Simulation summary

* three-coordinated O vacancy next to La and Sr dopants in the polar phase of HfO2 (Δμ(O) = −2 eV): r2SCAN (Freysoldt) depth of the first electron 1.30 eV, optical depth of the first electron 2.14 eV, correlation energy U 1.09 eV, binding energy 2.86 eV